Formula & Symmetry & Case & Functional & Remark & Result & experiment \\
\hline
trigonal Ga3Ir2 & P-3m1, no. 164 & - & r2SCAN & - & bulk modulus 188 GPa & - \\
Na3Li2Cu3Ti4O12 & P-1 & - & r2SCAN+U, of the electrons alone, at long wavelengths & - & birefringence 0.301; refractive index 2.224 & - \\
hexagonal CuNiSi(11-20) surface & P63/mmc, no. 194 & spin-restricted & r2SCAN & - & work function 4.99 eV & - \\
cubic cobalt digermanide (CoGe2) & Fm-3m, no. 225 & - & r2SCAN, from the Fermi surface & - & mean plasma frequency 5.73 eV & - \\
trigonal AgPt2Sn3Th2Tm & P3m1, no. 156 & - & r2SCAN, without spin-orbit coupling, at 300 K & - & density-of-states mass of the electrons 1.82 mₑ; density-of-states mass of the holes 0.87 mₑ & - \\
titanite-type CaSi2O5 & C2/c & - & r2SCAN & - & bulk modulus 181 GPa & bulk modulus = 178.2 GPa (titanite structure, A2/a, isothermal, high-pressure phase, K' fixed at 4, high-pressure X-ray diffraction) \\
cubic CNiW3Zn2 & Fd-3m, no. 227 & - & r2SCAN & - & shear modulus 151 GPa; Young's modulus 381 GPa & - \\
triclinic CaFe2Na3O12P3 & P-1, no. 2 & - & r2SCAN+U & without LO-TO splitting & top optical phonon 1149 cm-1 & - \\